Simulation summary

[BEEF-vdW] Ti3MoGe8 (Pm, monoclinic) (remark: doubtful: it includes the strain energy of another functional's geometry): energy of mixing ΔE_mix (reference states: TiGe2 and MoGe2, both in space group Pnma) = 54.89 meV per atom